Calculated properties

transition-state theory on optB88-vdW//r2SCAN+rVV10 predicts that the reaction MoO2Cl2 → MoOCl2* + O* at a full inhibitor layer of butanal (bound by butanal → C4H7O* + H*; 3.8 per nm²) on clean TiSi₂(001) with the C54 structure (1.57 nm² cell, gas at 10 Pa) (remark: not checked against measurements; other bonds change too; the inhibitors move aside, over an unknown barrier; the slab has a lower form; with estimated vibrations) has a log10 of the forward turnover frequency in s⁻¹ at 400 °C, neglecting the reverse reaction of 4.2.
transition-state theory on optB88-vdW//r2SCAN+rVV10 predicts that the reaction O-H* + Ru(cymene)(chd) → O-Ru(cymene)(chd·H)* (Ru(cymene)(chd) = (1,3-cyclohexadiene)(p-cymene)ruthenium) at a full inhibitor layer of acetic acid (bound by AcOH + OH* → C2H3O2* + H2O; 3.4 per nm²) on amorphous SiO2 with 4.1 OH per nm² (1.45 nm² cell, gas at 10 Pa) (remark: not checked against measurements; no saddle was found; one patch of a glass that a learned potential made; the products lie above the transition state; the slab has a lower form; with estimated vibrations) has a log10 of the forward turnover frequency in s⁻¹ at 250 °C, neglecting the reverse reaction of -10.1.
transition-state theory on r2SCAN+rVV10 predicts that the reaction [S]* + HfCl4 → Cl* + [S]HfCl3* at a full inhibitor layer of 1,2-ethanedithiol (bound by ethanedithiol → C2H4* + 2 S* + H2; 2.0 per nm²) on bare W(110) (1.48 nm² cell, gas at 10 Pa) (remark: not checked against measurements; with estimated vibrations) has a log10 of the forward turnover frequency in s⁻¹ at 250 °C, neglecting the reverse reaction of 4.1.
transition-state theory on r2SCAN+rVV10 gives the reaction MoF6 → MoF5* + F* (opening one of the surface's Si-N bonds) on F/NH-terminated amorphous Si₃N₄ (4.3 F nm⁻², 4.3 NH nm⁻²) (1.16 nm² cell, gas at 10 Pa) (remark: this method missed its lab check on sticking probabilities; a higher saddle may lie on the way; its edge-sharing tetrahedra may be unusually reactive; no saddle was found; one patch of a glass that a learned potential made; the slab has a lower form) a log10 of the forward turnover frequency in s⁻¹ at 250 °C, neglecting the reverse reaction of 4.2.
transition-state theory on rev-vdW-DF2//r2SCAN+rVV10 predicts that the reaction [C3H7Cl2Si]* + MoCl5 → Cl* + [C3H7Cl2Si]MoCl4* at a full inhibitor layer of trichloro(propyl)silane (bound by Si(nPr)Cl3 → SiC3H7Cl2* + Cl*; 1.7 per nm²) on TiN (100), bare (1.78 nm² cell, gas at 10 Pa) (remark: not checked against measurements; from a constrained structure, not a true saddle; the top lies beyond the product, and no barrier on the way was located; with estimated vibrations) has a log10 of the forward turnover frequency in s⁻¹ at 400 °C, neglecting the reverse reaction of 4.1.
transition-state theory on r2SCAN+rVV10 predicts that the reaction Si-H* + Mo(PhEt)2 → Si-Mo(PhEt)(PhEt·H)* (Mo(PhEt)2 = bis(ethylbenzene)molybdenum) on Si(100)-(2×1), with one H on each dimer atom (1.18 nm² cell, gas at 10 Pa) (remark: this method missed its lab check on sticking probabilities; a lower path may exist; a structure isn't fully relaxed; an electron probably moves on adsorption; crowded by its periodic images; the saddle may be that of another motion) has a log10 of the forward turnover frequency in s⁻¹ at 250 °C, neglecting the reverse reaction of -9.3.
transition-state theory on r2SCAN+rVV10 predicts that the reaction O-H* + IiPr → O* and (IiPr·H)* (IiPr = 1,3-diisopropylimidazol-2-ylidene) on amorphous Al₂O₃ with 7.2×10¹⁴ OH/cm² (2.22 nm² cell, gas at 10 Pa) (remark: this method missed its lab check on sticking probabilities; no saddle was found; one patch of a glass that a learned potential made; the path is probably at a poor site; the slab has a lower form) has a log10 of the forward turnover frequency in s⁻¹ at 250 °C, neglecting the reverse reaction of 4.3.
transition-state theory on rev-vdW-DF2//r2SCAN+rVV10 gives the reaction MoCl5 → MoCl4* + Cl* at a full inhibitor layer of 3-hexyne (bound by hexyne → C6H9* + ½ H2; 3.4 per nm²), less one molecule per cell, on bare Co(0001) surface (1.47 nm² cell, gas at 10 Pa) (remark: not checked against measurements; no saddle was found; the products lie above the transition state; with estimated vibrations) a log10 of the forward turnover frequency in s⁻¹ at 400 °C, neglecting the reverse reaction of 4.1.
transition-state theory on r2SCAN+rVV10 predicts that the reaction Mo(cht)(CO)3 → Mo(cht)(CO)2* + CO* (Mo(cht)(CO)3 = tricarbonyl(cycloheptatriene)molybdenum) at a full inhibitor layer of acetylacetone (enol) (bound by Hacac → C5H7O2* + ½ H2; 3.3 per nm²), less one molecule per cell, on bare Mo(110) surface (1.54 nm² cell, gas at 10 Pa) (remark: not checked against measurements; a higher saddle may lie on the way; no saddle was found; the products lie above the transition state; with estimated vibrations) has a log10 of the forward turnover frequency in s⁻¹ at 250 °C, neglecting the reverse reaction of 4.1.
transition-state theory on ωB97M-V//r2SCAN+rVV10 gives the reaction BuPO3H2 → PC4H10O3* + H* (BuPO3H2 = butylphosphonic acid) on amorphous HfO₂ with 6.7×10¹⁴ OH/cm² (1.19 nm² cell, gas at 10 Pa) (remark: r2SCAN+rVV10 missed its lab check on sticking probabilities; no saddle was found; one patch of a glass that a learned potential made) a log10 of the forward turnover frequency in s⁻¹ at 250 °C, neglecting the reverse reaction of 4.3.
transition-state theory on optB88-vdW//r2SCAN+rVV10 predicts that the reaction SiH2I2 → SiH2I* + I* at a full inhibitor layer of butanethiol (bound by BuSH → C4H9S* + ½ H2; 6.1 per nm²), less one molecule per cell, on bare Cu(111) (1.48 nm² cell, gas at 10 Pa) (remark: not checked against measurements; with estimated vibrations) has a log10 of the forward turnover frequency in s⁻¹ at 400 °C, neglecting the reverse reaction of 2.6.
transition-state theory on r2SCAN+rVV10 predicts that the reaction SiMe2(NMe2)2 → SiC6H18N2(H)* (in which the surface's O-H bond parts, with what it took from the surface in brackets; SiMe2(NMe2)2 = bis(dimethylamino)dimethylsilane) on amorphous MoO3 with 4.1 OH per nm² (a model of molybdenum's native oxide) (1.46 nm² cell, gas at 10 Pa) (remark: this method missed its lab check on sticking probabilities; an electron probably moves on adsorption; no saddle was found; one patch of a glass that a learned potential made; the adsorbed molecule is an ion) has a log10 of the forward turnover frequency in s⁻¹ at 250 °C, neglecting the reverse reaction of 4.3.